First-principles data

| formula | space group | system | method | remark | result |
|---|---|---|---|---|---|
| cubic perovskite SrSiO3 | - | Si-site Cu, 1 of 8 replaced | r²SCAN | - | unit-cell parameter a 3.692 Å; average bond length at the dopant site (6 nearest neighbors) 1.978 Å; change in cell volume per atom 2.832 % |
| MgGaNO | Pca21 | - | HSE06 | - | calculated band-gap energy 3.42 eV |
| Al3GaN2Sb2 | Cmm2, no. 35 | Sb-site S, 1 of 8 replaced | LDA | doubtful: it includes the strain energy of another functional's geometry | energy of substitution -1.47 eV |
| ReWSeS3 | - | 2D slab | PBEsol | doubtful: the cell and its end members may not have kept one structure | mixing energy relative to isostructural WReS4 and WReSe4 sheets -9.873 meV per atom |
| CaLa2Au6 | P6/mmm | - | r²SCAN | - | ρ 11.58 g/cc; nearest-neighbor distance averaged over all atoms 2.914 Å; unit-cell parameter a 8.204 Å; lattice constant c 3.689 Å; mean interatomic distance between gold and its 3 nearest neighbouring atoms 2.735 Å |
| ZnCo2Y (11-20) surface | R3m, no. 160 | d_slab = 8.0 Å | LDA | doubtful: it includes the strain energy of another functional's geometry | γ_surf 1.93 J m-2 |
| chalcopyrite SnZnAs2 | I-42d, no. 122 | Sn-site Fe, 1 of 10 replaced | MS1 | - | net spin magnetization integrated over the cell 4 Bohr magnetons; maximum site-projected spin moment 3.356 Bohr magnetons |
| CaLa2Te3 | P-3m1 | - | v2-sregTM | - | density of states within about 0.4 eV of the Fermi energy 0.477 states/eV per atom |
| FeIrCaGe2 | I-4m2, no. 119 | Fe-site Zn, 1 of 5 replaced | HSE06 | - | density of states within about 0.4 eV of the Fermi energy 0.321 states/eV per atom; spin polarization near the Fermi level 15.78 %; net spin magnetization integrated over the cell 12.27 Bohr magnetons; maximum site-projected spin moment 3.184 Bohr magnetons |
| HfFePtAl | F-43m | - | r2SCAN+rVV10 | - | density of states within about 0.4 eV of the Fermi energy 0.510 states/eV per atom; spin polarization near the Fermi level 15.02 %; maximum site-projected spin moment 1.368 Bohr magnetons |
| TlKI2 | R-3m, no. 166 | - | HSE06+SOC | - | calculated largest eigenvalue gap in the neighborhood of the Fermi level 3.558 eV; calculated energy separation between the highest filled and lowest empty states 3.558 eV |
| AlGa2Y6 | P-62m, no. 189 | neutral antisite Al on the Y sublattice (11-fold site), 27-atom supercell | r²SCAN | - | density of states within about 0.4 eV of the Fermi energy 0.975 states/eV per atom |
| Ni4Pt3Fe2 | C2/m, no. 12 | - | HSE06 | - | ΔEf -0.37 eV/atom |
| Al2NbTi5C4 | P3m1, no. 156 | - | vdW-DF2 | - | density of states within about 0.4 eV of the Fermi energy 0.353 states/eV per atom |
| TaNb14Rh | P4/mmm | neutral Nb vacancy (site 1 of 5), 32-atom cell, from the pure elements | SOGGA | doubtful: it includes the strain energy of another functional's geometry | formation enthalpy 3.88 eV |
| CdI2 | P-3m1, no. 164 | 2D slab, 3-layer stack | r2SCAN+D3(BJ) | - | energy of cleavage 0.21 J m-2 |
| V4InAlC2 | P-6m2 | - | r²SCAN | - | unit-cell parameter a 2.949 Å; lattice constant c 13.32 Å; ρ 6.117 g/cc; nearest-neighbor distance averaged over all atoms 2.217 Å; smallest interatomic separation 2.012 Å |
| ScCoNiGe2 | I-4m2 | - | PBEsol | - | bulk modulus B0 139 GPa |
| ZnNiCoTi (110) surface | F-43m, no. 216 | d_slab = 10.2 Å | HISS | - | work function 4.49 eV |
| SnKH (100) surface | Ama2, no. 40 | d_slab = 11.7 Å | r²SCAN | - | ionization potential (IP) 2.87 eV |
| ordered Hf0.2Ti0.8N (110) surface | I4/mmm, no. 139 | d_slab = 4.3 Å | HSE06 | doubtful | density of states within about 0.2 eV of the Fermi energy 0.387 states/eV per atom |
| LaCa4Se5 (001) surface | I4/mmm, no. 139 | d_slab = 14.8 Å | PBEsol | - | density of states within about 0.2 eV of the Fermi energy 0.163 states/eV per atom |
| Sc4Hf3ZrN8 | R-3m | P substituting for N (next to 2 Hf, 3 Sc and 1 Zr), 1 in 16 | SevenNet-0 (machine-learned potential) | - | energy of substitution 3.05 eV |
| ZnHf5Sb3 | P6_3/mcm, no. 193 | - | r²SCAN | - | density of states within about 0.4 eV of the Fermi energy 0.428 states/eV per atom |
| HfNbSn2S8 | P3m1 | Br substituting for S (site 7 of 8), 1 in 24 | HSE06+D3(BJ) | doubtful: the cells may differ in a second way, such as a distortion that only some of them made, so their differences needn't come from the stated change | density of states within about 0.4 eV of the Fermi energy 0.227 states/eV per atom |
| Ge6TeSe2S3 | P1, no. 1 | - | PBEsol | - | calculated band-gap energy 0.19 eV |
| AgMgSr2 | Fm-3m, no. 225 | - | r²SCAN | - | unit-cell parameter a 8.090 Å |
| ZnRh2Mo (110) surface | P4/mmm, no. 123 | d_slab = 5.9 Å | r²SCAN | - | work function 4.68 eV |
| Hf2ZrTiN4 | R-3m | - | HSE06 | - | density of states within about 0.2 eV of the Fermi energy 0.269 states/eV per atom |
| Ir2Y5 (001) surface | C2/c, no. 15 | d_slab = 3.5 Å | v2-sregTM | - | density of states within about 0.2 eV of the Fermi energy 1.150 states/eV per atom |
| IrCa6Sr2 (111) surface | Fm-3m, no. 225 | d_slab = 19.5 Å | r²SCAN | doubtful | density of states within about 0.2 eV of the Fermi energy 0.781 states/eV per atom |
| Y5BSe4 | I4/m, no. 87 | Y-site In (next to 2 B and 4 Se), 1 of 15 replaced | r²SCAN | - | unit-cell parameter a 9.099 Å; lattice constant c 5.653 Å; average bond length at the dopant site (6 nearest neighbors) 2.915 Å; change in cell volume per atom 0.614 % |